Computed values

Compound	Symmetry	System	Theory	ΔE_sub [eV]
PtS	P42/m	Hf substituting for Pt (site 1 of 3), 1 in 16	DFT (PBEsol)	-1.54